DFT results

wurtzite cadmium(II) selenide; PET-OMat-S (machine-learned potential) (remark: without LO-TO splitting); highest Γ-point phonon frequency: 174 1/cm
ordered In$_{0.5}$Al$_{0.5}$Sb (space group R3m), +6.75% shear, axes [1$\bar{1}$00] and [0001]; r²SCAN (remark: without LO-TO splitting); highest Γ-point phonon frequency: 310 1/cm
Li3N (space group P6/mmm), -1% uniaxial strain along [0001]; PBEsol (remark: without LO-TO splitting); highest Γ-point phonon frequency: 722 1/cm
CdMnS2 (space group P3m1), on the lattice of CdMnSe2; PBE (remark: without LO-TO splitting); highest Γ-point phonon frequency: 236 1/cm